1. H₃O⁺-assisted cleavage of the Si–O bond by H₃PO₄ in water for the SiF₃-OSi(OH)₃ cluster model of SiO₂, 3 further explicit waters, etchant at 1 mol/L, its parts already together, associative path: ωB97M-V/C-PCM//B3LYP-D4 (remark: this method missed its lab check) relative Gibbs energy of the pre-reactive complex (25 °C, separated reactants as zero) 24.9 kJ mol⁻¹, Gibbs free energy at 25 °C of adduct intermediate Int1 referenced to the infinitely separated reactants 27.9 kJ mol⁻¹, G_rel of intermediate 2 (adduct, 25 °C, reference: reactants at infinite separation) 64.9 kJ mol⁻¹, Gibbs free energy of the third intermediate (adduct) relative to the separated reactants at 25 °C 56.0 kJ mol⁻¹, Gibbs free energy change at 25 °C on going from the separated reactants to transition state 4 (breaking of the Si-O bond) 56.2 kJ mol⁻¹, relative free energy of the product complex (PC) at 25 °C, with the sum of the isolated reactants set to zero 30.3 kJ mol⁻¹
2. Ag adatom on free-standing monolayer h-BN: HSE06 (remark: not checked against measurements) E_f(q = 0), μ_Ag = μ(fcc Ag) 2.36 eV
3. W_Ga near the a-Al₂O₃/a-InGa₃Zn₂O₈ interface, 6.3 Å into the amorphous InGa3Zn2O8 from interface 1: r2SCAN (remark: one site in one model; shallow levels aren't counted; includes a wider rearrangement of the stack) stable charge state at the VBM of amorphous InGa₃Zn₂O₈ 3 e, thermodynamically stable charge state for EF at the a-InGa₃Zn₂O₈ CBM 2 e
4. clean Ru(0001) surface, reaction Ru(tmm)(CO)3 → C7H5O3Ru* + H* (by C-H scission; Ru(tmm)(CO)3 = tricarbonyl(trimethylenemethane)ruthenium) at a full inhibitor layer of pivalic acid (bound by tBuCOOH → C5H9O2* + ½ H2; 3.8 per nm²), less one molecule per cell,, 1.57 nm² cell, gas at 10 Pa: transition-state theory on r²SCAN+rVV10 (remark: not checked against measurements; from a constrained structure, not a true saddle; the inhibitors move aside, over an unknown barrier; the top may be a constrained point on the way into the layer; with estimated vibrations) Arrhenius activation energy of the reaction from the adsorbed state at 250 °C 0.46 eV, log10 of the prefactor of the reaction from the adsorbed state in s⁻¹ at 250 °C 12.1, base-10 logarithm of the unimolecular rate constant from the adsorbed state in s⁻¹ at 250 °C 7.6, log kb (base 10, backward reaction, s⁻¹) at 250 °C 2.0, decadic logarithm of the reaction probability per incident molecule at 250 °C -5.6
5. α-AlF3(01-12) with one added AlF3 unit, ligand transfer F* + SiCl4 → Cl* + SiFCl3, which hands Cl to the added Al atom (originally bonded to 5 F; already with 2 Cl in place of as many F), 1.92 nm² cell: r²SCAN+rVV10 (remark: not checked against measurements; other bonds change too; the product has a lower form) net reaction energy including product desorption, relative to the separated reactants 0.60 eV, product desorption energy 1.33 eV
6. clean Ir(111) surface, C atom (bonded to 3 H and Si; one of 3 alike) of intact adsorbed SiMe3Cl, coverage 0.98 per nm²: r²SCAN ΔSCF on r²SCAN+rVV10 geometries (remark: its lab check passed, but had no case like this; at best metastable, as a reacted form is lower) C 1s XPS peak position on a Fermi-referenced binding-energy scale calibrated with one measured line 283.89 eV
7. gas-phase dissociation 4-MeC6H4NH2 → C7H8N (SMILES Cc1ccc([NH])cc1) + H, parent molecule: 4-methylaniline: CCSD(T)//ωB97X-D3(BJ) (remark: not checked against measurements) bond strength (BDE, 0 K) 3.83 eV
8. [WO₂(C₆H₆O₇)(OH)]- in aqueous media, distorted octahedral, singlet, ligand bound by 1 alcohol O and 2 carboxyl O, protonated at carboxyl O ×2; ligand, in any protonation state: citrate: B3LYP-D4/C-PCM with no outer waters bond length from W to the ligand's alcohol O 1.957 Å, shortest distance from W to a coordinated carboxyl O atom 2.199 angstrom, maximum bond length d(W–O) to the ligand's carboxyl oxygen 2.459 angstrom, shortest bond length from W to oxo 1.740 Å, longest bond length from W to oxo 1.747 Å, W–OOH distance 1.929 angstrom
9. Re at the Mo(110)/α-quartz SiO₂(0001) coincidence interface with O-terminated SiO₂, one solute atom per 1.19 nm², matched at 17:6 surface cells, rotated by 4.7°, SiO2 strained by -0.9% and -4.3%: PBEsol (remark: the same calculation in r2SCAN missed its lab check; an idealized interface, with no sites tried inside the SiO2; the partner has distorted; the conductor would break within itself first; the fracture surfaces are metastable; the bare oxygen-rich face may have a lower form) Rice-Wang strengthening energy per solute atom (positive = strengthening, negative = embrittling), solute remaining on the Mo surface 0.03 eV
10. As in place of one W atom 3.1 Å below the W(100) surface: r²SCAN+rVV10 on rescaled rev-vdW-DF2 geometries (remark: the same calculation in rev-vdW-DF2 missed its lab check on pure metals) substitutional impurity formation energy (μ_As set by gaseous AsH₃ minus 3/2 H₂, μ_W by bulk solid W) 1.07 eV, segregation energy relative to the equivalent site 4.6 Å below the surface (negative if this site is favored) -0.55 eV
11. amorphous InGaZnO_x (In/Ga/Zn molar ratio 2/1/1), In atom (bonded to 6 O at 2.11 to 2.39 Å), defect-free, quenched sample 4: HSE06 on r²SCAN geometries (remark: such values missed their lab check, which had only other elements; a learned potential made the glass; the sign means little, as η is near 1) ¹¹⁵In NQCC (C_Q) -173 MHz
12. gaseous tetraethoxysilane (Si(OEt)4), Si atom (bonded to 4 O), isolated molecule: RPBE ΔSCF on r²SCAN+rVV10 geometries Si 2p3/2 XPS binding energy on the vacuum scale with single-line experimental calibration 107.31 eV, Si 2p3/2 binding energy shift relative to Si bonded to 4 H in gas-phase SiH₄ 0.21 eV
13. low-density amorphous structure of InGaZnO₄ at 4.75 grams per cubic centimetre, O atom (bonded to 2 In and 2 Zn; 2.73 Å from the defect) at an O vacancy holding two H (charge +2; as one H on metal and a hydroxyl; the missing O was bonded to 1 In and 3 Zn; nearest metals Zn at 1.9 Å, In at 1.9 Å, Zn at 2.0 Å, Zn at 3.1 Å and Zn at 3.2 Å): LAK on r²SCAN geometries (remark: such values missed their lab check; a learned potential made the glass) ¹⁷O NMR quadrupolar coupling parameter C_Q 2.16 MHz
14. the gas-phase dissociation SiMe2(NHSiMe3) → SiMe2 + NHSiMe3: r²SCAN-D4//ωB97X-D3(BJ) (remark: not checked against measurements) bond strength (BDE, 0 K) 3.83 eV
15. gas-phase reaction GeCl3(NiPr2) → GeCl3(NHiPr) + propene: r²SCAN-D4//PBE0-D3(BJ) (remark: not checked against measurements) Δ‡H at 298 K (one step) 242.2 kJ mol⁻¹
16. O vacancy near the interface of SiO₂ on both polar faces of 4H-SiC, 2.5 Å into the amorphous SiO2 from interface 2, the C face, (000-1), of 4H-SiC against SiO2, at a site bonded to 2 Si: TASK (remark: one site in one model; the same calculation in HSE06 missed its lab check) Fermi level above the 4H-SiC VBM at which charge states +2 and 0 have equal formation energy 0.04 eV
17. alpha-gallium nitride, interstitial Ge diffusion, path: the lowest for long-range travel within one plane, charge +2: HSE06 (remark: a rival form or path lies close; not checked against measurements) minimum eigenvalue of ΔPij = Pij(saddle) − ⟨Pij(ground state)⟩, averaged over orientations, P being the elastic dipole tensor (positive for expansion) -16.4 eV, intermediate principal value of the saddle-point elastic dipole tensor relative to the orientation-averaged ground state (positive = expansive) 2.3 eV, maximum eigenvalue of the elastic dipole difference P_saddle − ⟨Pgs⟩, with ⟨ ⟩ the average over orientations (positive = expansive) 16.0 eV
18. an adlayer of SiCl on Si-terminated HfSi(210) (axes b < c < a), 1.07 nm² cell: optB88-vdW//rev-vdW-DF2 (remark: not checked against measurements; at best metastable in rev-vdW-DF2) average formation energy ΔE_form per adsorbed species at 1.9 adsorbates/nm², with gaseous SiH₄, HCl and H₂ as references -1.50 eV, average formation energy ΔE_form per adsorbed species at 2.8 adsorbates/nm², with gaseous SiH₄, HCl and H₂ as references -1.45 eV
19. AlCl₃ on Cl-terminated Si₀.₅Ge₀.₅(100)-(2×1), with one Cl per dimer atom, coverage 0.82 per nm², intact: rev-vdW-DF2//r²SCAN+rVV10 (remark: not checked against measurements; one random arrangement of the alloy) adsorption energy referenced to half a gas-phase Al₂Cl₆ molecule 0.08 eV
20. gas-phase abstraction Ir(MeCp)(cod) + CH3 → Ir(cyclo[C(CH2)CHCHCHCH])(cod) + CH4, cod: 1,5-cyclooctadiene: transition-state theory with Eckart tunneling on PW6B95-D3(BJ)//ωB97X-D3(BJ) (remark: not checked against measurements) log₁₀ of the rate coefficient in cm³ molecule⁻¹ s⁻¹ at 100 °C in the high-pressure limit -17.5, log₁₀ of the rate coefficient in cm³ molecule⁻¹ s⁻¹ at 200 °C in the high-pressure limit -16.9, log₁₀ of the rate coefficient in cm³ molecule⁻¹ s⁻¹ at 300 °C in the high-pressure limit -16.4, log₁₀ of the rate coefficient in cm³ molecule⁻¹ s⁻¹ at 400 °C in the high-pressure limit -16.0
21. benzotriazole adsorbed on bare anatase TiO2(101), coverage 0.86 per nm², intact: rev-vdW-DF2//r²SCAN+rVV10 energy of adsorption, negative when adsorption is favorable -1.24 eV
22. diamond cubic Si (Fd-3m), As on Si's site next to Pt on Si's site, charge 0, spin 1/2, about Cs symmetry, nucleus: Si with 4 Si at 2.35 to 2.36 Å, 3.85 Å from the atom with the most spin, mean of 2 alike: HSE06 (remark: the isotropic part lacks core polarization) eigenvalue of A(²⁹Si) closest to zero -25.0 MHz, ²⁹Si principal hyperfine coupling constant (intermediate in magnitude) -26.8 MHz, largest-magnitude principal value of the ²⁹Si hyperfine tensor -37.5 MHz
23. Heusler LaAg₂In, r2SCAN structure: PBEsol (remark: the lattice has imaginary phonons at 295 K in one or more functionals) ballistic-limit conductance per cross-sectional area, current crossing the (001) plane 0.405 ×10¹⁵ S/m², ballistic-limit conductance per cross-sectional area, current crossing the (110) plane 0.405 ×10¹⁵ S/m², ballistic-limit conductance per cross-sectional area, current crossing the (111) plane 0.416 ×10¹⁵ S/m²
24. (101) face of alpha-cristobalite SiO₂ carrying 4.9 hydroxyls per square nanometre as single silanols, surface O atom (bonded to H and Si, and to La of the adsorbate; 0.1 Å above the adsorbate-free surface's top heavy atom) beside intact adsorbed LaCp3, coverage 0.61 per nm²: r²SCAN ΔSCF on r²SCAN+rVV10 geometries (remark: its lab check passed, but had no case like this) O 1s BE (vs. E_vac of the adsorbate-free surface, one-point calibration to experiment) 538.75 eV, ΔBE(O 1s) vs. the substrate peak 0.78 eV, O 1s BE shift from the substrate line (initial-state part only) 0.72 eV, O 1s final-state shift vs. the substrate line 0.06 eV